1. clean W(110) single-crystal surface, ordered monolayer of the carboxylic acid C11H5F17O2 (R-COOH → RCOO* + ½ H2, R = 1H,1H,2H,2H-perfluorodecyl), 3.54 × 10¹⁴ molecules/cm², 1 per cell: rev-vdW-DF2 (remark: this kind of calculation missed its lab check; such tilts were far too large; a carboxylate has bent over, and binds through its carbon too) chain tilt θ_t away from the perpendicular to the surface 16 °